Task: estimate the DFT (PBE) result for CeSF (P4/nmm).
Answer: maximum on-site magnetic moment 0.91 μ_B, magnetic polarization J 0.21 T, spin polarization ratio at the Fermi energy (absolute value) 95 % and min(E<sub>non</sub>-FM) − E<sub>FM</sub> 7 meV per magnetic atom

Q: What does DFT (r2SCAN) give for UOsSi (Pnma)?
A: The maximum on-site magnetic moment is 1.72 μ_B, the magnetic polarization J is 0.00 T, the spin polarization ratio at the Fermi energy (absolute value) is 0.0 % and the min(E<sub>non</sub>-FM) − E<sub>FM</sub> is -36 meV per magnetic atom.

Q: What does r2SCAN+rVV10 give for Tl<sub>2</sub>Mn<sub>3</sub>Se<sub>4</sub> (Cm)?
A: The maximum on-site magnetic moment is 4.12 μ_B, the magnetic polarization J is 0.00 T and the min(E<sub>non</sub>-FM) − E<sub>FM</sub> is -277 meV per magnetic atom.

Task: estimate the hybrid DFT (HSE06) result for FeF4 (I41md).
Answer: maximum on-site magnetic moment 3.13 μ_B, magnetic polarization J 0.00 T and min(E<sub>non</sub>-FM) − E<sub>FM</sub> -9 meV per magnetic atom